First-principles data

| Crystal | System | Theory | Remark | Result |
|---|---|---|---|---|
| gallium zinc oxide (amorphous, 1 Ga per 5 Zn) | Ga atom (bonded to 4 O; 3.61 Å from the defect) at an O vacancy holding one H (charge +1; as H on metal; the missing O was bonded to 4 Zn; nearest metals Zn at 1.9 Å, Zn at 2.0 Å, Zn at 2.0 Å, Zn at 2.4 Å and Zn at 3.1 Å) | HSE06 on r2SCAN geometries | such values missed their lab check; a learned potential made the glass | ⁷¹Ga quadrupolar coupling constant C_Q -13.9 MHz |
| SiI3CH2CHCH2* → CH2CHCH2* + SiI3* step on the Ni/Si-terminated NiSi(010) slab (bulk axes ordered b < a < c) | - | harmonic transition-state theory on optB88-vdW//rev-vdW-DF2 | the same calculation in rev-vdW-DF2 missed its lab check on barriers; only an estimate, as no saddle converged | log10 of the forward rate coefficient in s⁻¹ at 200 °C 7.4; log10 of the forward rate coefficient in s⁻¹ at 300 °C 8.6; log10 of the forward rate coefficient in s⁻¹ at 400 °C 9.4; log10 of the reactive sticking probability at 300 °C 0.0 |